When an O atom (of a hydroxyl; neighbours Ga at 1.91 Å (which has 5 O), In at 2.27 Å (6 O), In at 2.57 Å (6 O); H at 0.982 Å; 0.98 Å from the defect) at interstitial H (charge +1; as a hydroxyl; nearest metals Ga at 2.4 Å, In at 2.5 Å, In at 2.7 Å, In at 2.9 Å and In at 3.0 Å) in amorphous InGaZnO4 is calculated with LAK ΔSCF on r²SCAN geometries (remark: a learned potential made the glass; without the cell's charged background, about 0.2 eV higher per unit of positive charge), the core-level O 1s binding-energy shift (relative to its element's mean in the defect-free film) is 1.85 eV.
When an O atom (bonded to 1 Al at 1.74 Å, 1 Zn at 2.04 Å and 1 In at 2.12 Å; 2.7 Å from the defect's centre; 0.7 Å into the amorphous In3GaZn2O8 from the interface) at an O vacancy (charge +2; 2.8 Å into the amorphous In3GaZn2O8 from the interface) in a stack of amorphous Al2O3/amorphous In3GaZn2O8 heterostructure is calculated with r²SCAN ΔSCF on HSE06 geometries (remark: atoms' shifts narrowly missed their lab check; one small model of the interface; includes a wider rearrangement of the stack; atoms move off their sites), the core-level O 1s binding-energy shift (relative to the same atom without the defect) is -0.21 eV.
We ran PBEsol ΔSCF on r²SCAN+rVV10 geometries on an O atom (bonded to 3 Rh of the surface) of reacted H2O2 (split into O (on Rh) and H2O (on Rh)) on bare Rh(111) (coverage 1.01 per nm²) (remark: not checked against measurements; other products may be lower) and found that its core-level O 1s binding-energy shift (relative to O bonded to H and O in gaseous H2O2, after adding the adsorbate-free surface's work function) is -5.31 eV.
We ran PBEsol ΔSCF on r²SCAN+rVV10 geometries on an O atom (in a molecule with no bond to the surface; bonded to S; one of 2 alike) of intact adsorbed MeSO3H on amorphous SiO2 with 4.1 Si-CH3 per nm² (coverage 0.69 per nm²) (remark: not checked against measurements; one small patch, and a learned potential made the glass) and found that its core-level O 1s binding-energy shift (relative to O bonded to S in gaseous MeSO3H) is -1.76 eV.
We ran r²SCAN ΔSCF on Ge_Ga in beta-gallium(III) oxide in #12 (charge +1, on the Ga site with 4 O at 1.84 to 1.87 Å, atom: O with 1 Ge at 1.77 Å and 2 Ga at 1.88 to 2.02 Å, 1.8 Å from the defect) (remark: such values missed their lab check) and found that its core-level O 1s binding-energy shift (relative to the same site in the perfect crystal) is 1.07 eV, its core-level O 1s binding-energy shift (relative to the mean over O's sites in the perfect crystal) is 1.19 eV, its initial-state part of the O 1s shift (relative to the same site in the perfect crystal) is 1.09 eV and its final-state (screening) part of the O 1s shift (relative to the same site in the perfect crystal) is -0.02 eV.
When an O atom (neighbours Ga at 1.89 Å (which has 5 O), Ga at 1.89 Å (4 O), Ga at 2.00 Å (4 O); 3.71 Å from the defect) at an O vacancy holding two H (charge 0; as two H on metals; the missing O was bonded to 2 Ga and 1 Zn; nearest metals Ga at 1.8 Å, Zn at 1.9 Å, Ga at 2.2 Å, Zn at 3.2 Å and Ga at 3.2 Å) in amorphous gallium zinc oxide with an atomic Ga:Zn ratio of 1:1 is calculated with LAK ΔSCF on r²SCAN geometries (remark: not checked against measurements; a learned potential made the glass), the core-level O 1s binding-energy shift (relative to its element's mean in the defect-free film) is 0.19 eV.
We ran PBEsol ΔSCF on HSE06 geometries on an O atom (bonded to 2 Si at 1.60 to 1.68 Å with an angle of 147°; 2.6 Å from the defect's centre; at the Si0.75Ge0.25/SiO2 interface at the channel's upper face) at interstitial H (charge +1; 0.9 Å into the Si0.75Ge0.25 from the Si0.75Ge0.25/SiO2 interface at the channel's upper face) in a stack of HfO2/SiO2/strained-Si0.75Ge0.25(001) stack (Si in-plane lattice parameter) (remark: atoms' shifts narrowly missed their lab check; one small model of the interface; the alloy is an ordered stand-in; a final state kept from drawing electrons into an empty level) and found that its core-level O 1s binding-energy shift (relative to the same atom without the defect) is 0.83 eV, its initial-state part of the O 1s shift (relative to the same atom without the defect) is 0.80 eV and its final-state (screening) part of the O 1s shift (relative to the same atom without the defect) is 0.03 eV.
We ran HSE06 ΔSCF on r²SCAN+rVV10 geometries on an O atom (in ClMoO2; bonded to Mo) of the adsorbed product of the step MoO2Cl2 → MoO2Cl* + Cl* on clean anatase TiO2(101) (adsorption density 0.86 nm⁻²) (remark: not checked against measurements; the product may have lower forms) and found that its core-level O 1s binding-energy shift (relative to O bonded to Mo in gaseous MoO2Cl2) is -1.47 eV.